DFT results

DFT (r2SCAN) run on MnTlAs (P4/nmm) finished: r2SCAN saturation magnetization μ_0M_s = 0.00 T
DFT (r2SCAN) run on orthorhombic Fe4Os (Fmmm) finished: r2SCAN saturation magnetization μ_0M_s = 0.00 T
DFT (r2SCAN) run on trigonal Cr5Po2Te6 (P-3m1) finished: r2SCAN saturation magnetization μ_0M_s = 0.49 T
DFT (r2SCAN) run on tetragonal GaMn2Po (P4/nmm) finished: r2SCAN saturation magnetization μ_0M_s = 0.00 T
DFT (r2SCAN) run on tetragonal CuMn3Po4 (I-42m) finished: r2SCAN saturation magnetization μ_0M_s = 0.62 T
DFT (r2SCAN) run on trigonal Bi2Cr4Te6V3 (P-3m1) finished: r2SCAN saturation magnetization μ_0M_s = 0.16 T
DFT (r2SCAN) run on orthorhombic FePt (Imma) finished: r2SCAN saturation magnetization μ_0M_s = 1.47 T, magnetic anisotropy field μ₀H_K calculated self-consistently with r²SCAN = 11.6 T, theoretical limit of the maximum energy product (self-consistent r2SCAN) = 428 kJ/m³, dimensionless magnetic hardness calculated self-consistently with r²SCAN = 1.99
DFT (r2SCAN) run on tetragonal La2MnN2 (I4/mmm) finished: r2SCAN saturation magnetization μ_0M_s = 0.00 T